DFT results

With GGA-PBEsol, we obtain for AlB4P5 [R3m] a density of states within about 0.2 eV of the Fermi energy of 0.101 states/eV per atom.
Calculations on GaAl$_3$As$_4$ [Amm2, no. 38] (+3% [100] uniaxial strain) with r2SCAN+D3(BJ)-ATM (remark: without LO-TO splitting) yield a highest optical phonon frequency at Γ of 382 1/cm.
With EAM (force field), we obtain for PtAgCu$_4$ [Cm, no. 8] a V/N of 13.0 Å³ per atom.
Calculations on WNb$_2$Mo$_3$Co$_7$ [R3m, no. 160] (under biaxial strain of -0.75% in the (11$\bar{2}$0) plane) with r²SCAN yield a computed band-gap energy of 0.00 eV.